solid BF3, molecular crystal, space group P-1, 8 formula units per primitive cell by r2SCAN+rVV10//rev-vdW-DF2 (remark: the same calculation in rev-vdW-DF2 missed its lab check on differences between like compounds; melting and decomposition are ignored) => log10 vapour pressure (Pa) at -200 °C -12.3, log10 vapour pressure (Pa) at -150 °C -2.0, log10 vapour pressure (Pa) at -100 °C 2.2, log10 vapour pressure (Pa) at 25 °C 6.5, sublimation point at 1 Torr 172 K
solid-phase BiBr3, molecular crystal, sp. gr. P21/c, Z(primitive) = 4 by r2SCAN-D4//rev-vdW-DF2 (remark: the same calculation in rev-vdW-DF2 missed its lab check on differences between like compounds; melting and decomposition are ignored; the crystal's bond lengths may be wrong, to judge by measurements; the molecule's bonding changes as it leaves the crystal) => log10 vapour pressure (Pa) at 25 °C -4.3, log10 vapour pressure (Pa) at 200 °C 2.7, log10 vapour pressure (Pa) at 250 °C 3.9, log10 vapour pressure (Pa) at 300 °C 4.8, sublimation point at 1 Torr 450 K
solid Cu(hfac)2, 1 formula unit per primitive cell of the P-1 molecular crystal by PBE0-D4//rev-vdW-DF2 (remark: the same calculation in rev-vdW-DF2 missed its lab check on differences between like compounds; melting and decomposition are ignored; this method overstates metal-organics' vapor pressures, on average over tenfold; a very soft mode may overstate the entropy and pressure) => log10 vapour pressure (Pa) at 0 °C 0.3, log10 vapour pressure (Pa) at 25 °C 1.9, log10 vapour pressure (Pa) at 50 °C 3.2, log10 vapour pressure (Pa) at 100 °C 5.3, sublimation point at 1 Torr 303 K
solid Y(C5HMe4)3 (C5HMe4 has SMILES Cc1c(C)c(C)[cH-]c1C), molecular crystal, sp. gr. R-3, Z(primitive) = 2 by r2SCAN-D4//rev-vdW-DF2 (remark: the same calculation in rev-vdW-DF2 missed its lab check on differences between like compounds; melting and decomposition are ignored; this method overstates metal-organics' vapor pressures, on average over tenfold) => log10 vapour pressure (Pa) at 25 °C -5.2, log10 vapour pressure (Pa) at 200 °C 3.0, log10 vapour pressure (Pa) at 250 °C 4.4, log10 vapour pressure (Pa) at 300 °C 5.4, sublimation point at 1 Torr 444 K
solid Al(C3H9As)Br3 (C3H9As has SMILES C[As](C)C), molecular crystal, space group P21/m, Z = 2 in the primitive cell, hypothetical structure based on the Ga analogue by r2SCAN+rVV10//rev-vdW-DF2 (remark: the same calculation in rev-vdW-DF2 missed its lab check on differences between like compounds; melting and decomposition are ignored) => log10 vapour pressure (Pa) at 25 °C -1.9, log10 vapour pressure (Pa) at 75 °C 0.6, log10 vapour pressure (Pa) at 125 °C 2.5, log10 vapour pressure (Pa) at 175 °C 3.9, sublimation point at 1 Torr 387 K
solid C4H9F3Ge (SMILES [CH3][Ge]([CH3])([CH3])[C](F)(F)F), molecular crystal, space group P21/m, 2 formula units per primitive cell, hypothetical packing copied from the Si analogue by r2SCAN-D4//rev-vdW-DF2 (remark: the same calculation in rev-vdW-DF2 missed its lab check on differences between like compounds; melting and decomposition are ignored) => log10 vapour pressure (Pa) at -100 °C -0.2, log10 vapour pressure (Pa) at -50 °C 3.0, log10 vapour pressure (Pa) at 0 °C 5.0, log10 vapour pressure (Pa) at 25 °C 5.8, sublimation point at 1 Torr 207 K
solid Ga2Cl4H2, molecular crystal, space group C2/c, 2 formula units per primitive cell by PBE0-D4//rev-vdW-DF2 (remark: the same calculation in rev-vdW-DF2 missed its lab check on differences between like compounds; melting and decomposition are ignored; a very soft mode may overstate the entropy and pressure) => log10 vapour pressure (Pa) at -25 °C -4.2, log10 vapour pressure (Pa) at 25 °C -0.9, log10 vapour pressure (Pa) at 75 °C 1.4, sublimation point at 1 Torr 367 K
solid Ga(C5H11N)Cl3 (C5H11N has SMILES C1CCNCC1), molecular crystal, space group P-1, 2 formula units per primitive cell by r2SCAN+rVV10//rev-vdW-DF2 (remark: the same calculation in rev-vdW-DF2 missed its lab check on differences between like compounds; melting and decomposition are ignored) => log10 vapour pressure (Pa) at 25 °C -4.4, log10 vapour pressure (Pa) at 125 °C 0.5, log10 vapour pressure (Pa) at 175 °C 2.1, log10 vapour pressure (Pa) at 225 °C 3.4, sublimation point at 1 Torr 447 K
solid Ni(C4H7N2O2)2 (C4H7N2O2 has SMILES CC(=N[O-])C(C)=NO), molecular crystal, space group C2/c by PBE0-D4//rev-vdW-DF2 (remark: the same calculation in rev-vdW-DF2 missed its lab check on differences between like compounds; melting and decomposition are ignored; this method overstates metal-organics' vapor pressures, on average over tenfold; the crystal has an imaginary mode) => log10 vapour pressure (Pa) at 25 °C -7.0, log10 vapour pressure (Pa) at 200 °C 1.6, log10 vapour pressure (Pa) at 250 °C 3.0, log10 vapour pressure (Pa) at 300 °C 4.1, sublimation point at 1 Torr 491 K
solid-phase WSF4, chain structure, space group Pca21, 8 formula units per primitive cell by r2SCAN-D4//rev-vdW-DF2 (remark: the same calculation in rev-vdW-DF2 missed its lab check on differences between like compounds; melting and decomposition are ignored) => log10 vapour pressure (Pa) at -50 °C -2.3, log10 vapour pressure (Pa) at 0 °C 0.7, log10 vapour pressure (Pa) at 25 °C 1.9, log10 vapour pressure (Pa) at 50 °C 2.8, sublimation point at 1 Torr 304 K
solid Ga(NMe3)H3, molecular crystal, space group R3 by rev-vdW-DF2 (remark: this method missed its lab check on differences between like compounds; melting and decomposition are ignored; this method overstates metal-organics' vapor pressures, on average over tenfold; this functional's sublimation energies depend on the pseudopotentials) => log10 vapour pressure (Pa) at -50 °C -0.7, log10 vapour pressure (Pa) at 0 °C 1.9, log10 vapour pressure (Pa) at 25 °C 2.9, log10 vapour pressure (Pa) at 50 °C 3.7, sublimation point at 1 Torr 278 K
solid In2(OtBu)6, molecular crystal, space group P-1, 1 formula unit per primitive cell, an ordered model of a disordered crystal by rev-vdW-DF2 (remark: this method missed its lab check on differences between like compounds; melting and decomposition are ignored; this method overstates metal-organics' vapor pressures, on average over tenfold; a very soft mode may overstate the entropy and pressure; this functional's sublimation energies depend on the pseudopotentials) => log10 vapour pressure (Pa) at 25 °C -5.9, log10 vapour pressure (Pa) at 125 °C 0.4, log10 vapour pressure (Pa) at 175 °C 2.5, log10 vapour pressure (Pa) at 225 °C 4.1, sublimation point at 1 Torr 439 K
solid Ga2(C2H4S2)2(Me)2 (C2H4S2 has SMILES [S-]CC[S-]), 1 formula unit per primitive cell of the P-1 molecular crystal by rev-vdW-DF2 (remark: this method missed its lab check on differences between like compounds; melting and decomposition are ignored; this method overstates metal-organics' vapor pressures, on average over tenfold; a free molecule has an imaginary mode; this functional's sublimation energies depend on the pseudopotentials) => log10 vapour pressure (Pa) at 25 °C -5.4, log10 vapour pressure (Pa) at 125 °C 0.1, log10 vapour pressure (Pa) at 175 °C 1.9, log10 vapour pressure (Pa) at 225 °C 3.4, sublimation point at 1 Torr 455 K
solid Ti(C7H9N)Br4 (C7H9N has SMILES Cc1cccc(C)n1), crystal type: molecular, space group: C2, formula units per primitive cell: 2 by r2SCAN+rVV10//rev-vdW-DF2 (remark: the same calculation in rev-vdW-DF2 missed its lab check on differences between like compounds; melting and decomposition are ignored) => log10 vapour pressure (Pa) at 25 °C -4.6, log10 vapour pressure (Pa) at 125 °C 0.5, log10 vapour pressure (Pa) at 175 °C 2.2, log10 vapour pressure (Pa) at 225 °C 3.5, sublimation point at 1 Torr 446 K
solid Nb2Cl10, molecular crystal, space group C2/m, 3 formula units per primitive cell by r2SCAN-D4//rev-vdW-DF2 (remark: the same calculation in rev-vdW-DF2 missed its lab check on differences between like compounds; melting and decomposition are ignored) => log10 vapour pressure (Pa) at 0 °C 2.1, log10 vapour pressure (Pa) at 25 °C 3.2, log10 vapour pressure (Pa) at 50 °C 4.1, log10 vapour pressure (Pa) at 100 °C 5.5, sublimation point at 1 Torr 273 K
solid Ni(C4H10O2PS2)2 (C4H10O2PS2 has SMILES CCOP(=S)([S-])OCC), molecular crystal, sp. gr. P21/c, Z(primitive) = 2 by rev-vdW-DF2 (remark: this method missed its lab check on differences between like compounds; melting and decomposition are ignored; this method overstates metal-organics' vapor pressures, on average over tenfold; a very soft mode may overstate the entropy and pressure; this functional's sublimation energies depend on the pseudopotentials) => log10 vapour pressure (Pa) at 25 °C -7.2, log10 vapour pressure (Pa) at 125 °C -0.3, log10 vapour pressure (Pa) at 175 °C 1.9, log10 vapour pressure (Pa) at 225 °C 3.8, sublimation point at 1 Torr 453 K
solid Cu(C7H10)(tfac) (C7H10 has SMILES C=C(C)C#CCC), molecular crystal, sp. gr. P-1, Z(primitive) = 2 by r2SCAN-D4//rev-vdW-DF2 (remark: the same calculation in rev-vdW-DF2 missed its lab check on differences between like compounds; melting and decomposition are ignored; this method overstates metal-organics' vapor pressures, on average over tenfold) => log10 vapour pressure (Pa) at 25 °C -1.6, log10 vapour pressure (Pa) at 50 °C -0.1, log10 vapour pressure (Pa) at 100 °C 2.3, log10 vapour pressure (Pa) at 150 °C 4.2, sublimation point at 1 Torr 368 K
solid C4H11ClSi (SMILES C[Si](C)(C)CCl), molecular crystal, space group Pna21, 4 formula units per primitive cell by r2SCAN+rVV10//rev-vdW-DF2 (remark: the same calculation in rev-vdW-DF2 missed its lab check on differences between like compounds; melting and decomposition are ignored) => log10 vapour pressure (Pa) at -75 °C 0.1, log10 vapour pressure (Pa) at -25 °C 3.0, log10 vapour pressure (Pa) at 25 °C 4.9, sublimation point at 1 Torr 230 K
solid C8H18Br4Si2 (SMILES CC(C)(C)[Si](Br)(Br)[Si](Br)(Br)C(C)(C)C), 1 formula unit per primitive cell of the P-1 molecular crystal by r2SCAN+rVV10//rev-vdW-DF2 (remark: the same calculation in rev-vdW-DF2 missed its lab check on differences between like compounds; melting and decomposition are ignored; a very soft mode may overstate the entropy and pressure) => log10 vapour pressure (Pa) at 25 °C -2.0, log10 vapour pressure (Pa) at 75 °C 0.6, log10 vapour pressure (Pa) at 125 °C 2.5, log10 vapour pressure (Pa) at 175 °C 3.9, sublimation point at 1 Torr 388 K
solid Al(hfac)3, molecular crystal, space group P21/c, Z = 4 in the primitive cell, hypothetical structure based on the Cr analogue by r2SCAN-D4//rev-vdW-DF2 (remark: the same calculation in rev-vdW-DF2 missed its lab check on differences between like compounds; melting and decomposition are ignored; this method overstates metal-organics' vapor pressures, on average over tenfold; a very soft mode may overstate the entropy and pressure) => log10 vapour pressure (Pa) at -25 °C -2.4, log10 vapour pressure (Pa) at 25 °C 1.8, log10 vapour pressure (Pa) at 75 °C 4.8, sublimation point at 1 Torr 303 K
solid-phase SbBr3, molecular crystal, space group Pnma by rev-vdW-DF2 (remark: this method missed its lab check on differences between like compounds; melting and decomposition are ignored; the crystal's bond lengths may be wrong, to judge by measurements; this functional's sublimation energies depend on the pseudopotentials) => log10 vapour pressure (Pa) at 25 °C -0.3, log10 vapour pressure (Pa) at 75 °C 1.8, log10 vapour pressure (Pa) at 125 °C 3.3, sublimation point at 1 Torr 357 K
solid C8H18Ge2 (SMILES [CH3][Ge]([CH3])([CH3])[C]#[C][Ge]([CH3])([CH3])[CH3]), molecular crystal, space group P21/c, Z = 2 in the primitive cell, hypothetical structure based on the Si analogue by r2SCAN+rVV10//rev-vdW-DF2 (remark: the same calculation in rev-vdW-DF2 missed its lab check on differences between like compounds; melting and decomposition are ignored; a very soft mode may overstate the entropy and pressure) => log10 vapour pressure (Pa) at -50 °C -1.4, log10 vapour pressure (Pa) at 0 °C 1.9, log10 vapour pressure (Pa) at 25 °C 3.1, log10 vapour pressure (Pa) at 50 °C 4.1, sublimation point at 1 Torr 277 K
solid Nb(C2H6Se)Cl5 (C2H6Se has SMILES C[Se]C), molecular crystal, space group Cmc21, 2 formula units per primitive cell by r2SCAN+rVV10//rev-vdW-DF2 (remark: the same calculation in rev-vdW-DF2 missed its lab check on differences between like compounds; melting and decomposition are ignored) => log10 vapour pressure (Pa) at 25 °C -1.5, log10 vapour pressure (Pa) at 50 °C -0.2, log10 vapour pressure (Pa) at 100 °C 1.9, log10 vapour pressure (Pa) at 150 °C 3.4, sublimation point at 1 Torr 381 K
solid Ni(C6H9O2)2 (C6H9O2 has SMILES CC(=O)C(C)=C(C)[O-]), 1 formula unit per primitive cell of the P-1 molecular crystal by r2SCAN+rVV10//rev-vdW-DF2 (remark: the same calculation in rev-vdW-DF2 missed its lab check on differences between like compounds; melting and decomposition are ignored; a free molecule has an imaginary mode) => log10 vapour pressure (Pa) at 25 °C -7.7, log10 vapour pressure (Pa) at 125 °C -1.4, log10 vapour pressure (Pa) at 175 °C 0.6, log10 vapour pressure (Pa) at 225 °C 2.3, sublimation point at 1 Torr 493 K
solid Zn2(C5Me5)2, molecular crystal, sp. gr. P-1, Z(primitive) = 2 by PBE0-D4//rev-vdW-DF2 (remark: the same calculation in rev-vdW-DF2 missed its lab check on differences between like compounds; melting and decomposition are ignored; this method overstates metal-organics' vapor pressures, on average over tenfold; a very soft mode may overstate the entropy and pressure) => log10 vapour pressure (Pa) at 25 °C -1.3, log10 vapour pressure (Pa) at 100 °C 2.7, log10 vapour pressure (Pa) at 150 °C 4.5, log10 vapour pressure (Pa) at 200 °C 5.9, sublimation point at 1 Torr 361 K
solid In(C9H11F6N2O)(Me)2 (C9H11F6N2O has SMILES CN(C)CCN=C(C=C([O-])C(F)(F)F)C(F)(F)F), molecular solid with P21/c symmetry, 4-formula-unit primitive cell, idealized ordered version of a disordered crystal by r2SCAN+rVV10//rev-vdW-DF2 (remark: the same calculation in rev-vdW-DF2 missed its lab check on differences between like compounds; melting and decomposition are ignored) => log10 vapour pressure (Pa) at 25 °C -3.3, log10 vapour pressure (Pa) at 50 °C -1.7, log10 vapour pressure (Pa) at 100 °C 0.8, log10 vapour pressure (Pa) at 150 °C 2.7, sublimation point at 1 Torr 407 K
solid In2(C7H17N2O)2(Me)4 (C7H17N2O has SMILES CN(C)CC([O-])CN(C)C), molecular crystal, space group P-1, 1 formula unit per primitive cell, an ordered model of a disordered crystal by r2SCAN-D4//rev-vdW-DF2 (remark: the same calculation in rev-vdW-DF2 missed its lab check on differences between like compounds; melting and decomposition are ignored; this method overstates metal-organics' vapor pressures, on average over tenfold; a very soft mode may overstate the entropy and pressure) => log10 vapour pressure (Pa) at 25 °C -4.7, log10 vapour pressure (Pa) at 150 °C 1.8, log10 vapour pressure (Pa) at 200 °C 3.4, log10 vapour pressure (Pa) at 250 °C 4.7, sublimation point at 1 Torr 433 K
solid Co(C6H10)(C5H5) (C6H10 has SMILES C=C(C)C(=C)C), molecular crystal, sp. gr. P21/c, Z(primitive) = 4 by r2SCAN-D4//rev-vdW-DF2 (remark: the same calculation in rev-vdW-DF2 missed its lab check on differences between like compounds; melting and decomposition are ignored; this method overstates metal-organics' vapor pressures, on average over tenfold; a very soft mode may overstate the entropy and pressure) => log10 vapour pressure (Pa) at 0 °C 1.2, log10 vapour pressure (Pa) at 25 °C 2.4, log10 vapour pressure (Pa) at 50 °C 3.4, log10 vapour pressure (Pa) at 100 °C 5.0, sublimation point at 1 Torr 293 K
solid-phase SbI3, molecular crystal, sp. gr. R-3, Z(primitive) = 2 by PBE0-D4//rev-vdW-DF2 (remark: the same calculation in rev-vdW-DF2 missed its lab check on differences between like compounds; melting and decomposition are ignored; the crystal's bond lengths may be wrong, to judge by measurements; the molecule's bonding changes as it leaves the crystal) => log10 vapour pressure (Pa) at 25 °C -5.5, log10 vapour pressure (Pa) at 200 °C 1.9, log10 vapour pressure (Pa) at 250 °C 3.0, log10 vapour pressure (Pa) at 300 °C 4.0, sublimation point at 1 Torr 483 K
solid Ga2(C8H15N2)2(Et)4 (C8H15N2 has SMILES CCC(C)N=C1CCC[N-]1), molecular crystal, space group P21/c, Z = 2 in the primitive cell, hypothetical structure based on the Al analogue by rev-vdW-DF2 (remark: this method missed its lab check on differences between like compounds; melting and decomposition are ignored; this method overstates metal-organics' vapor pressures, on average over tenfold; this functional's sublimation energies depend on the pseudopotentials) => log10 vapour pressure (Pa) at 25 °C -2.7, log10 vapour pressure (Pa) at 75 °C 0.4, log10 vapour pressure (Pa) at 125 °C 2.6, log10 vapour pressure (Pa) at 175 °C 4.3, sublimation point at 1 Torr 386 K
solid Si2H6S (SMILES [SiH3]S[SiH3]), molecular crystal, space group Pbcn, 8 formula units per primitive cell by r2SCAN+rVV10//rev-vdW-DF2 (remark: the same calculation in rev-vdW-DF2 missed its lab check on differences between like compounds; melting and decomposition are ignored) => log10 vapour pressure (Pa) at -100 °C 0.1, log10 vapour pressure (Pa) at -50 °C 3.4, log10 vapour pressure (Pa) at 0 °C 5.4, log10 vapour pressure (Pa) at 25 °C 6.2, sublimation point at 1 Torr 201 K
solid Ru(C9H12)(C10H8) (C9H12 has SMILES C1=CC2CC=CC(C1)C2, C10H8 has SMILES c1ccc2ccccc2c1), molecular crystal, space group P-1, 2 formula units per primitive cell by rev-vdW-DF2 (remark: this method missed its lab check on differences between like compounds; melting and decomposition are ignored; this method overstates metal-organics' vapor pressures, on average over tenfold; this functional's sublimation energies depend on the pseudopotentials) => log10 vapour pressure (Pa) at 25 °C -4.3, log10 vapour pressure (Pa) at 100 °C -0.2, log10 vapour pressure (Pa) at 150 °C 1.7, log10 vapour pressure (Pa) at 200 °C 3.2, sublimation point at 1 Torr 435 K